Calculated properties

## Ga2SbSe4 [P4/nnc]
HSE06 with spin-orbit coupling where it matters, averaged at 300 K, over all directions results
average hole effective mass (HSE06): 1.75 mₑ

## ZrRu3C [Pm-3m]
r²SCAN results
volumetric mass density: 9.99 g/cm^3
decomposition energy ΔEd (compound minus competing phases): 30 meV atom⁻¹
energy of cohesion: 6.81 eV atom⁻¹
density of states at the Fermi energy: 0.27 per eV per atom

## LiSc3S4 [Cmmm]
anisotropic Eliashberg theory in r2SCAN results
superconducting transition temperature from anisotropic Eliashberg theory in r2SCAN, including any correction for spin-orbit coupling: 1.0 K

## Mn3NiP2 [Pmc2_1]
r²SCAN results
volumetric mass density: 6.24 g/cm^3
decomposition energy ΔEd (compound minus competing phases): -11 meV atom⁻¹
energy of cohesion: 4.13 eV atom⁻¹
density of states at the Fermi energy: 0.16 per eV per atom

## CaCoF6 [R-3], start: HSE06
spin-polarised G0W0 from HSE06 results
height of the lowest empty d state above the conduction band bottom from one-shot GW on top of HSE06: 0.00 eV

## scandium monoselenide (ScSe) [P6_3/mmc], spin-orbit: if heavy
phonons alone in r2SCAN, at 300 K results
r2SCAN electron-phonon resistivity at 300 K, SOC-corrected where applicable: 34.33 μΩ cm
electronic mean free path ℓ at T = 300 K from r²SCAN, with any spin–orbit coupling correction included: 5.1 nm

## LiZr2Sb3 [P-4m2]
r2SCAN+rVV10 results
bulk elastic modulus: 84 GPa

## Sr4Ti3O10 [I4/mmm]
r2SCAN+rVV10 results
mean atomic volume: 12.5 Å³/atom

## Fe6CoGe [R-3m]
r²SCAN results
G: 70 GPa
E-modulus: 185 GPa

## Heusler LiNi2Ge
r²SCAN results
plasma energy ħω_p (r2SCAN): 6.51 eV
ρ(300 K) for 8 nm × 8 nm wire from r2SCAN: 20.5 μΩ cm
ρph(77 K) from Ziman's formula with r2SCAN: 1.59 μΩ cm
electron transport lifetime τtr at 300 K (Drude model, r2SCAN): 12.2 fs
r2SCAN phonon-limited TCR at 300 K: 0.362 % per K
resistivity anisotropy ρ_max/ρ_min: 1.00

## chromium dinitride (CrN2) [P6_3/mmc]
r²SCAN results
static dielectric constant κ: 24.3

## Tb3As2S [Immm], (1 0 5) slab
r2SCAN+rVV10 results
work function φ: 3.08 eV

## SrSCl [Cmce], wavelength: 160, thickness: 2000, diameter: 50, bias: 3, gap: HSE06, bands: semilocal
AMSET (on r2SCAN's bands) results
electron drift mobility in the photodiode: 4.9 cm² V⁻¹ s⁻¹
photodiode hole mobility μh: 5.1 cm² V⁻¹ s⁻¹

## Ag2ZnGeTe4 [I-4]
r2SCANh results
mean atomic volume: 30.4 Å³/atom

## SrAg2Se2 [P-3m1]
r2SCAN+rVV10 results
net spin moment: 0.00 μB/atom

## Ca2BiF [P4/nmm]
r²SCAN results
formation enthalpy: -1.98 eV atom⁻¹